Simulation summary

Crystal & Space group & Method & Mean interband ε″ (800–2500 nm) \\
\hline
TbMnSi & Pnma & r2SCAN & 27 \\
HfRhAu & I4mm & r2SCAN & 25 \\